amorphous InGaZnO4 with a low mass density of 5.53 g cm⁻³, Ga atom (bonded to 4 O at 1.82 to 1.87 Å) (the lower in coupling of 2 such), defect-free, quenched sample 8 by r²SCAN with semicore states (remark: such values missed their lab check; a learned potential made the glass) -> NQCC C_Q for Ga-71 -10.8 MHz